DFT results

K$_2$CuNbSe$_4$ (Fddd) was studied in r2SCAN+rVV10, where its heat of formation equals -1.08 eV per atom.
Ca4Al6O13 (I-43m) was studied in r2SCAN+rVV10, where its heat of formation equals -3.31 eV per atom.
VO$_2$(OH) (P2$_1$/c) was studied in r2SCAN+U+rVV10, where its heat of formation equals -1.89 eV per atom.
EuTa$_7$O$_{19}$ (P$\bar{6}$c2) was studied in r2SCAN, where its heat of formation equals -3.15 eV per atom.